Calculated properties

Calculations on monoclinic Al₄GaInP₄As₂ (C2, #5) with GW (G0W0 from PBE) yield a computed energy band gap of 1.98 eV.